First-principles data

crystal & symmetry & system & theory & result \\
\hline
HfTiS6 & P-1 & - & rev-vdW-DF2 & volume 19.4 Å³ per atom \\
S$_{3}$V & #1 & - & DFT-r2SCAN & largest atomic moment 1.55 μB; magnetisation 0.00 T \\
Ga$_{4}$O$_{10}$Sc$_{3}$ & #166 & - & a learned potential, harmonic, on a structure that the potential relaxed and DFT didn't & lowest optical phonon at Γ (negative if imaginary) by a learned potential 50 cm⁻¹; highest phonon at Γ without the LO shift by a learned potential 681 cm⁻¹; lowest phonon among the waves that double the cell (negative if imaginary) by a learned potential 22 cm⁻¹; most imaginary phonon (negative, or 0 if there is none) by a learned potential 0 cm⁻¹; top of the phonon spectrum by a learned potential 684 cm⁻¹; mean phonon frequency by a learned potential 357 cm⁻¹ \\
AsGaMgTe & #29 & - & r2SCAN+rVV10 & shear modulus 24 GPa; Young's modulus 62 GPa \\
Ni$_6$ErSi$_4$ & P$\bar{6}$m2 & - & DFT-r2SCAN & phonon-limited resistivity at 300 K along the best direction in r2SCAN 17.71 μΩ cm \\
GaI & #225 & - & r2SCAN+D4 & volume 34.7 Å³ per atom \\
TiSn3O8 & Pc & start: r²SCAN, carriers: electrons & G₀W₀@r2SCAN & electron mass by G0W0, in the lightest direction 0.23 mₑ; electron mass by G0W0, in the heaviest direction 6.64 mₑ; assured density-of-states mass of the electrons by G0W0 0.51 mₑ; complexity factor of the electrons by G0W0 1.6; assured complexity factor of the electrons by G0W0 1.6 \\
FeMoO3 & C2/m & - & r2SCAN+U & volume 12.2 Å³ per atom \\
Bi$_{2}$Ca$_{3}$Te$_{6}$ & #166 & - & r2SCAN+rVV10 & volume 33.5 Å³ per atom \\
(0 1 0)-oriented ErNiSi$_{2}$Zn surface & #65 & no spin & DFT-r2SCAN & surface energy 1.00 J/m² \\
ordered CsCdIn$_{0.5}$Al$_{0.5}$Te$_{3}$ & #15 & - & DFT-HSE06 & theoretical band gap 2.24 eV \\
MgZnF4 & P2/c & temperature: 300 & Boltzmann equation in PET-MAD, on a structure that the potential relaxed and DFT didn't & mean lattice thermal conductivity at 300 K by the Boltzmann equation in a learned potential 6.48 W/(m K); lattice thermal conductivity in its best direction at 300 K by the Boltzmann equation in a learned potential 7.08 W/(m K); lattice thermal conductivity in its worst direction at 300 K by the Boltzmann equation in a learned potential 6.17 W/(m K); ratio of the best direction's lattice thermal conductivity to the worst's at 300 K by the Boltzmann equation in a learned potential 1.15; mean lattice thermal conductivity with one isotope of each element at 300 K by the Boltzmann equation in a learned potential 6.55 W/(m K); mean width of the phonons, as a share of their frequency, at 300 K by the Boltzmann equation in a learned potential 2.10 % \\